Calculations on V₂Fe₃Ge₂ (space group R3m, rhombohedral) with r²SCAN yield a V 3d orbital occupancy per atom of 3.9, a centre of gravity of the occupied V 3d states with respect to the top of the valence band of -2.18 eV, a Fe 3d orbital occupancy per atom of 7.1, a centre of gravity of the occupied Fe 3d states with respect to the top of the valence band of -1.75 eV, a Ge 4s orbital occupancy per atom of 1.4 and a centre of gravity of the occupied Ge 4s states with respect to the top of the valence band of -9.66 eV.